We ran GGA-PBEsol on tetragonal HfScO [P4/nmm] and found that its bulk resistivity × MFP, basal plane is 15.21 10⁻¹⁶ Ω m², its ρλ along the c-axis is 10.30 10⁻¹⁶ Ω m², its Voigt-Reuss-Hill Poisson ratio ν$_{VRH}$ is 0.267, its longitudinal wave velocity of the polycrystalline aggregate is 5.318 km/s, its aggregate shear-wave velocity V$_{S}$ is 2.998 km/s and its θ$_{D}$ from elastic constants is 407.2 K. We ran r²SCAN on tetragonal CuLa$_{2}$Ba [P4mm] (on the lattice of BaLa2Ag) and found that its bulk resistivity × MFP, basal plane is 14.96 10⁻¹⁶ Ω m² and its ρλ along the c-axis is 19.82 10⁻¹⁶ Ω m². When rhombohedral discandium carbide [R$\bar{3}$m] is calculated with r²SCAN, the bulk resistivity × MFP, basal plane is 20.28 10⁻¹⁶ Ω m² and the ρλ along the c-axis is 221.0 10⁻¹⁶ Ω m². We ran r²SCAN on hexagonal AuSrSi [P$\bar{6}$m2] and found that its bulk resistivity × MFP, basal plane is 11.98 10⁻¹⁶ Ω m² and its ρλ along the c-axis is 33.39 10⁻¹⁶ Ω m². When hexagonal AlAuNb [P$\bar{6}$m2] (on the lattice of HfAuAl) is calculated with r²SCAN, the bulk resistivity × MFP, basal plane is 25.59 10⁻¹⁶ Ω m² and the ρλ along the c-axis is 17.08 10⁻¹⁶ Ω m². When tetragonal SnZnTi$_{2}$ [P4/mmm] (on the lattice of Ti2ZnAl) is calculated with r²SCAN, the bulk resistivity × MFP, basal plane is 8.722 10⁻¹⁶ Ω m² and the ρλ along the c-axis is 20.13 10⁻¹⁶ Ω m². We ran r²SCAN on hexagonal PdTaS$_{2}$ [P$\bar{6}$m2] (on the lattice of VPdS2) and found that its bulk resistivity × MFP, basal plane is 15.92 10⁻¹⁶ Ω m² and its ρλ along the c-axis is 21.42 10⁻¹⁶ Ω m². We ran r²SCAN on ZrZn2Ga [I4/mmm] and found that its bulk resistivity × MFP, basal plane is 11.31 10⁻¹⁶ Ω m² and its ρλ along the c-axis is 8.108 10⁻¹⁶ Ω m². We ran r²SCAN on tetragonal SnCu$_{3}$ [I4/mmm] and found that its bulk resistivity × MFP, basal plane is 9.280 10⁻¹⁶ Ω m². We ran GGA-PBEsol on hexagonal Ga$_{3}$Cu$_{2}$Sr [P6/mmm] and found that its bulk resistivity × MFP, basal plane is 12.97 10⁻¹⁶ Ω m², its ρλ along the c-axis is 13.23 10⁻¹⁶ Ω m², its Voigt-Reuss-Hill Poisson ratio ν$_{VRH}$ is 0.240, its longitudinal wave velocity of the polycrystalline aggregate is 4.655 km/s, its aggregate shear-wave velocity V$_{S}$ is 2.723 km/s and its θ$_{D}$ from elastic constants is 348.2 K. We ran GGA-PBEsol on tetragonal ZnIr$_{2}$Ge [P4/mmm] and found that its bulk resistivity × MFP, basal plane is 15.22 10⁻¹⁶ Ω m², its ρλ along the c-axis is 23.47 10⁻¹⁶ Ω m², its Voigt-Reuss-Hill Poisson ratio ν$_{VRH}$ is 0.395, its longitudinal wave velocity of the polycrystalline aggregate is 4.441 km/s, its aggregate shear-wave velocity V$_{S}$ is 1.848 km/s and its θ$_{D}$ from elastic constants is 259.9 K. When tetragonal La$_{2}$AsSe [P4/mmm] is calculated with optPBE-vdW, the bulk resistivity × MFP, basal plane is 21.06 10⁻¹⁶ Ω m² and the ρλ along the c-axis is 21.32 10⁻¹⁶ Ω m². We ran r²SCAN on tetragonal SnPd$_{3}$ [I4/mmm] and found that its bulk resistivity × MFP, basal plane is 13.45 10⁻¹⁶ Ω m² and its ρλ along the c-axis is 8.064 10⁻¹⁶ Ω m². We ran GGA-PBEsol on tetragonal Sc$_{2}$PSe [P4/mmm] (on the lattice of Sc2AsSe) and found that its bulk resistivity × MFP, basal plane is 15.16 10⁻¹⁶ Ω m² and its ρλ along the c-axis is 15.14 10⁻¹⁶ Ω m². We ran rev-vdW-DF2 on B2 ruthenium aluminide [Pm$\bar{3}$m] (-1.2% uniaxial strain along [001]) and found that its bulk resistivity × MFP, basal plane is 5.601 10⁻¹⁶ Ω m², its ρλ along the c-axis is 5.362 10⁻¹⁶ Ω m², its E$_{strained}$ − E$_{unstrained}$ is 1.465 meV atom⁻¹ and its axial stress under uniaxial loading (tensile positive) is -2.930 GPa. We ran GGA-PBEsol on tetragonal NiCoYB$_{2}$ [I$\bar{4}$m2] and found that its bulk resistivity × MFP, basal plane is 12.92 10⁻¹⁶ Ω m², its ρλ along the c-axis is 8.031 10⁻¹⁶ Ω m², its Voigt-Reuss-Hill Poisson ratio ν$_{VRH}$ is 0.199, its longitudinal wave velocity of the polycrystalline aggregate is 6.745 km/s, its aggregate shear-wave velocity V$_{S}$ is 4.137 km/s and its θ$_{D}$ from elastic constants is 604.6 K.